According to r2SCAN+rVV10, the reaction Ru(PhEt)(Et-chd) → Ru(PhEt)* + Et-chd* (Ru(PhEt)(Et-chd) = (1-ethyl-1,4-cyclohexadiene)(ethylbenzene)ruthenium) at a full inhibitor layer of acetic acid (bound by AcOH → C2H3O2* + ½ H2; 7.6 per nm²), less one molecule per cell, on clean Ru(0001) (1.57 nm² cell) (remark: not checked against measurements; a surface atom is drawn up, over an unknown barrier; from a constrained structure, not a true saddle) has a transition-state energy relative to the separated reactants of 7.09 eV, an activation barrier from the adsorbed state of 7.68 eV and a ΔETS, inhibited minus uninhibited surface, each at its best site of 9.20 eV.

At the HSE06-D3(BJ)//r2SCAN+rVV10 level, the reaction Ru(tmm)(CO)3 → Ru(tmm)(CO)2* + CO (Ru(tmm)(CO)3 = tricarbonyl(trimethylenemethane)ruthenium) at a full inhibitor layer of bis(dimethylamino)dimethylsilane (bound by SiMe2(NMe2)2 + H* → SiC4H12N* + C2H7N; 1.8 per nm²) on amorphous Al₂O₃ with 7.2 OH/nm² (1.11 nm² cell) (remark: not checked against measurements; from a constrained structure, not a true saddle; one patch of a glass that a learned potential made; the slab has a lower form) shows a transition-state energy relative to the separated reactants of 2.04 eV, an activation barrier from the adsorbed state of 2.61 eV and a ΔETS, inhibited minus uninhibited surface, each at its best site of 1.28 eV.

According to optB88-vdW//r2SCAN+rVV10, the reaction HfCp(NMe2)3 → Hf(C5H5)(NMe2)2* + NMe2* (HfCp(NMe2)3 = (cyclopentadienyl)tris(dimethylamido)hafnium) at a full inhibitor layer of benzaldehyde (bound by benzaldehyde → C7H5O* + ½ H2; 2.0 per nm²) on bare W(110) (1.48 nm² cell) (remark: not checked against measurements; from a constrained structure, not a true saddle; the inhibitors move aside, over an unknown barrier) has a transition-state energy relative to the separated reactants of 2.18 eV, an activation barrier from the adsorbed state of 3.20 eV and a ΔETS, inhibited minus uninhibited surface, each at its best site of 4.42 eV.

At the r2SCAN+rVV10 level, the reaction MoOF4 → MoOF3* + F* at a full inhibitor layer of acetylacetone (enol) (bound by Hacac → C5H7O2* + ½ H2; 3.4 per nm²), less one molecule per cell, on pristine (100) surface of TiN (1.78 nm² cell) (remark: not checked against measurements; its electronic state is in doubt) shows a transition-state energy relative to the separated reactants of -3.55 eV, a ΔETS, inhibited minus uninhibited surface, each at its best site of 0.50 eV and a reaction energy from the separated reactants to the adsorbed products of -5.45 eV.